Computed values

At the rVV10 level, Mo4S3Te5 in Cm (-3.6% uniaxial strain along [010], other dimensions held) shows a CBM effective mass of 0.59 m0.